First-principles data

| crystal | case | method | remark | shift of the electron barrier (positive if the effective work function rises) [eV] |
|---|---|---|---|---|
| interstitial O in a stack of monoclinic HfO2(010) between TiN(001) electrodes with 7.5 more O per nm² | in the electrode's outer plane at interface 1, 9.4×10¹³ per cm² | hybrid DFT (HSE06) | one site in one model; the defect moves or rebonds away from this site; includes a wider rearrangement of the stack; only its sign was checked against measurements | -0.01 |